First-principles data

| Compound | Space group | Case | Method | Remark | Result |
|---|---|---|---|---|---|
| SiC | P63mc | stacking fault (4,1) on (0001), 4H polytype, Zhdanov numbers counted towards the Si face, repeated every 53 Å | HSE06 on r2SCAN geometries | - | calculated band gap without the fault 3.139 eV |
| beta-Si3N4 | P63/m | complex of carbon at the nitrogen position and phosphorus at the silicon position, charge +1, spin 1/2, on the N site with 3 Si at a mean 1.73 Å, about Cs symmetry, nucleus: P with 3 N at 1.66 Å and 1 C at 1.74 Å, part of the defect, 1.74 Å from the atom with the most spin | PBEsol on HSE06 geometries | - | net spin on the atom (in its Voronoi cell) 0.032 electrons |
| organosilicate glass (SiCOH) with CH2 as a quarter of its bridges (modelled as Si32C16O48H32) | - | reaction Si-O + HBr → Si-Br + H-O of one molecule with one Si-O bond, at one 1.6 Å bond picked as typical, with the attacked Si bonded to 4 O, and the leaving O to 2 Si at an angle of 158° to the bond | PBE0-D3(BJ) on r2SCAN+rVV10 geometries | the glass is a bond-switching model | calculated gap of the cell at Γ (before the molecule comes) 7.13 eV; calculated gap of the cell at Γ (with the molecule beside it, before it reacts) 7.13 eV |
| elementary step Si3H8* → SiH3SiH2SiH2* + H* on the Ru/Si-terminated (110) surface of RuSi in the CsCl structure type | - | - | harmonic transition-state theory on optB88-vdW//rev-vdW-DF2 | the same calculation in rev-vdW-DF2 missed its lab check on barriers; an adsorbate has partly split; the surface itself rearranges; it probably has a faster way to split | log10 of the forward rate constant in s⁻¹ (200 °C) 5.8; log10 of the forward rate constant in s⁻¹ (300 °C) 6.9; log10 of the forward rate constant in s⁻¹ (400 °C) 7.7; log10 of the backward rate constant in s⁻¹ (300 °C, per site at unit coverages) 7.5 |
| formation of Cu(SiH2Cl) from CuCl and SiH2 via gas-phase insertion | - | - | collision theory for hard spheres 5 Å across | not checked against measurements; no saddle was found, and the real rate may be far lower; may be far slower at low pressure | log10 of an upper bound on the rate constant in cm³ molecule⁻¹ s⁻¹ (100 °C, high-pressure limit) -9.3; log10 of an upper bound on the rate constant in cm³ molecule⁻¹ s⁻¹ (200 °C, high-pressure limit) -9.3; log10 of an upper bound on the rate constant in cm³ molecule⁻¹ s⁻¹ (300 °C, high-pressure limit) -9.2; log10 of an upper bound on the rate constant in cm³ molecule⁻¹ s⁻¹ (400 °C, high-pressure limit) -9.2 |
| SiH2F2 adsorbed on Si-terminated CoSi2(111) | - | - | detailed balance with unit sticking on r2SCAN+rVV10//rev-vdW-DF2 | the same calculation in rev-vdW-DF2 missed its lab check on binding energies | log10 of the desorption rate constant in s⁻¹ (200 °C) 13.0; log10 of the desorption rate constant in s⁻¹ (300 °C) 13.3; log10 of the desorption rate constant in s⁻¹ (400 °C) 13.4 |
| sandwich of non-crystalline SiO2 between tungsten (110) slabs enriched in oxygen by 1.8 atoms per nm² | - | Si atom (bonded to 4 O at 1.59 to 1.66 Å; 3.0 Å into the amorphous SiO2 from the electrode's outer plane) in a stack | PBEsol ΔSCF on r2SCAN geometries | atoms' shifts narrowly missed their lab check; one small model of the interface; the stack has a lower, rebuilt form; the oxide's binding energies are probably too high | core-level Si 2p binding energy (from the Fermi level, calibrated to one measured line) 103.26 eV |
| RuAl | Pm-3m | (111) surface, outer planes as cut: Ru/Al/Ru/Al at depths of 0.0/0.9/1.7/2.6 Å | RPBE//rev-vdW-DF2 | not checked against measurements | surface energy (at mid-range chemical potentials) 3.01 J/m2 |
| low-density amorphous InGaZnO4 (mass density 5.24 g/cm³) containing an H_i defect | - | 168-atom sample no. 8 | HISS + transition-state theory with r2SCAN prefactors | a learned potential made the glass; the activation energy is too high, to judge by measurements | activation energy of the defect's diffusivity (charge +1, 100 to 400 °C) 1.69 eV; log10 of the diffusivity's Arrhenius prefactor in cm²/s (charge +1, 100 to 400 °C) -1.5 |
| AlN(10-10), with one NH2 on each top Al and one H on each top N, after replacing 2.2 NH2 per nm² by F | - | 0.93 nm² cell | r2SCAN+rVV10 | from a provisional projection | mean F-Al ICOHP (added F bonded to 1 Al) -7.38 eV; mean F-Al bond order ICOBI (added F bonded to 1 Al) 0.58 |
| dissociation of adsorbed Ru(CH3C(CH)CHC(CH2)CH3) into Ru* and CH3C(CH)CHC(CH2)CH3* on Ru(0001) | - | - | RPBE//rev-vdW-DF2 | this method puts whole depositions too far uphill | reaction energy (each species adsorbed separately) -0.19 eV |
| non-crystalline In–Ga–Zn oxide with [In]:[Ga]:[Zn] = 5:1:3 | - | O atom (bonded to 2 In, 1 Ga and 1 Zn; to 2 In and 1 Ga without the defect; 2.87 Å from the defect) at an O vacancy holding two H (charge 0; as two H on metals; the missing O was bonded to 3 In and 1 Ga; nearest metals Ga at 1.9 Å, In at 2.3 Å, In at 2.3 Å, In at 2.4 Å and In at 3.5 Å) | LAK on r2SCAN geometries | such values missed their lab check; a learned potential made the glass | quadrupole coupling C_Q of ¹⁷O 3.11 MHz |
| initial complex formed between TaF5 and N2H4 in the gas phase before protolytic cleavage to Ta(NH2NH)F4 and HF | - | singlet | PW6B95-D3(BJ)//ωB97X-D3(BJ) | not checked against measurements | enthalpy at 298 K relative to the separated reactants -131.9 kJ/mol |
| Pd2B | Pnnm | - | HSE | not checked against measurements | ballistic conductance per area (across the (111) plane) 0.539 ×10¹⁵ S/m²; ballistic conductance per area (mean over all planes) 0.612 ×10¹⁵ S/m² |
| gaseous Nb(NtBu)Me3 | - | - | PBE0-D3(BJ) | - | Nb-N distance (centre to ligand) 1.733 Å; Nb-C distance (centre to ligand) 2.161 Å; intrinsic atomic orbital charge on the central Nb 1.33 e; Bader charge on the central Nb 2.19 e |
| Sr + Y system (two neutral atoms in free space) | - | lowest electronic state found, relative to the separate atoms | scalar-relativistic MP2 | not checked against measurements; less sure, as one determinant describes the pair poorly | interaction energy (2 Å apart) 6.179 eV; interaction energy (2.2 Å apart) 3.762 eV; interaction energy (2.4 Å apart) 2.418 eV; interaction energy (2.6 Å apart) 1.743 eV; interaction energy (2.8 Å apart) 0.771 eV |
| aqueous cleavage of the Si-O bond of SiH2(OH)-OSiH3 (a cluster model of hydrogen silsesquioxane) by water (helped by H3PO4) | - | 3 further explicit waters, etchant at 1 mol/L, associative path | r2SCAN-D4/SMD//B3LYP-D4 | this method missed its lab check | Gibbs energy of the reactant complex relative to the separated reactants (25 °C) 25.7 kJ/mol; Gibbs energy of the first transition state relative to the separated reactants (Si-O forms, 25 °C) 50.0 kJ/mol; Gibbs energy of the intermediate relative to the separated reactants (adduct, 25 °C) 48.9 kJ/mol; Gibbs energy of the second transition state relative to the separated reactants (Si-O breaks and 4 H transfers, 25 °C) 58.1 kJ/mol; Gibbs energy of the product complex relative to the separated reactants (25 °C) 31.1 kJ/mol |
| gaseous C6HF5 | - | name: pentafluorobenzene | PBE0-D3(BJ)//ωB97X-D3(BJ) | not checked against measurements | anion vertical detachment energy 1.46 eV |
| the reactant complex of the gas-phase reaction CH3C(O)OH + cyclo[OSiH2OSiH2OSiH2] → CH3C(O)OSiH2OSiH2OSiH2OH | - | singlet; second reactant: a molecular model of a siloxane ring of three Si; surface modeled: silica | ωB97X-D3(BJ) | - | H-O distance (bond that the reaction breaks) 0.98 Å; H-O Mayer bond order (bond that the reaction breaks) 0.93; Si-O distance (bond that the reaction breaks) 1.66 Å; Si-O Mayer bond order (bond that the reaction breaks) 1.04; H-O distance (bond that the reaction forms) 1.96 Å; H-O Mayer bond order (bond that the reaction forms) 0.05 |
| the gas-phase dissociation Zr(NEtMe)2 → Zr(NEtMe) + NEtMe | - | - | ωB97M-V//ωB97X-D3(BJ) | not checked against measurements; a ground state's spin is unsure; spin-contaminated | bond dissociation energy at 0 K 3.78 eV |
| normally bonded O atom near the interface of amorphous Al2O3 on bixbyite In2O3(001) | - | 5.1 Å into the amorphous Al2O3 from interface 2, total charge +1, reaction: O-H → H on another O, sought towards the channel's middle | r²SCAN | one path at one site in one model; the reactants have a lower arrangement; only H's modes are counted; not checked against measurements | zero-point correction to the forward barrier (with hydrogen) -0.142 eV; zero-point correction to the forward barrier (with deuterium) -0.100 eV; zero-point correction to the reverse barrier (with hydrogen) -0.133 eV; zero-point correction to the reverse barrier (with deuterium) -0.094 eV; zero-point correction to the reaction energy (with hydrogen) -0.008 eV; zero-point correction to the reaction energy (with deuterium) -0.006 eV |
| non-crystalline In–Ga–Zn oxide with [In]:[Ga]:[Zn] = 4:1:1 | - | O atom (bonded to 1 In and 2 Zn; 3.40 Å from the defect) at an O vacancy (charge 0; the missing O was bonded to 2 In, 1 Ga and 1 Zn; nearest metals Ga at 1.3 Å, In at 2.0 Å, In at 2.4 Å, Zn at 2.5 Å and In at 3.5 Å) | r²SCAN | not checked against measurements; a learned potential made the glass; with the core hole its sign may differ | initial-state O 1s binding-energy shift (relative to its element's mean in the defect-free film) 0.07 eV; initial-state O 1s binding-energy shift (relative to the same atom without the defect) -0.11 eV |
| Ru at the coincidence interface of Mo(110) with TiN(001) | - | substituting on the most open Mo site, one solute atom per 0.84 nm², matched at 12:10 surface cells, rotated by 26.2°, TiN strained by -1.9% and -4.1% | r²SCAN | not checked against measurements; an idealized interface, with no sites tried inside the TiN | segregation energy from a substitutional site in bulk Mo (negative if bound) -0.66 eV |
| bond scission of adsorbed CH3CHCH2 that gives CH2CHCH2* and H* on cobalt (0001) | - | - | harmonic transition-state theory on r2SCAN+rVV10//rev-vdW-DF2 | the same calculation in rev-vdW-DF2 missed its lab check on barriers | log10 of the forward rate constant in s⁻¹ (200 °C) 6.8; log10 of the forward rate constant in s⁻¹ (300 °C) 7.9; log10 of the forward rate constant in s⁻¹ (400 °C) 8.7; log10 of the backward rate constant in s⁻¹ (300 °C, per site at unit coverages) 2.4; log10 of the reaction probability per collision from the gas (300 °C) 0.0 |